DFT results

AgAu (I41/amd) | DFT-r2SCAN | bulk modulus K 126 GPa
NaNi3O6 (Cm) | r2SCAN+rVV10 | bulk modulus K 78 GPa
Sr2ZnN2 (I4/mmm) | r2SCAN+rVV10 | bulk modulus K 75 GPa
TlCuHfS3 (Cmcm) | r2SCAN+rVV10 | bulk modulus K 52 GPa
SrV2O6 (C2/m) | DFT-r2SCAN | bulk modulus K 40 GPa
NaOH (Pna21) | DFT-PBE | bulk modulus K 20 GPa
Hf2Ti2Nb2Mo3 (I4/mmm) | DFT-PBE | bulk modulus K 145 GPa
TaReB3 (Cmcm) | DFT-PBE | bulk modulus K 318 GPa
La2MnO2Cl4 (P-4m2) | r2SCAN+rVV10 | bulk modulus K 46 GPa
CoAlSi (Pnma) | DFT-r2SCAN | bulk modulus K 162 GPa
LuZn2 (Fd-3m) | DFT-r2SCAN | bulk modulus K 84 GPa
CsP2O4N (Cm) | DFT-r2SCAN | bulk modulus K 39 GPa
Ca3Os2Ga2Si4 (Immm) | DFT-r2SCAN | bulk modulus K 92 GPa
Sc2NiIr5B (I4mm) | DFT-r2SCAN | bulk modulus K 247 GPa
SrCdSi (P63/mmc) | DFT-r2SCAN | bulk modulus K 47 GPa
LiMgGaF6 (P42nm) | DFT-r2SCAN | bulk modulus K 86 GPa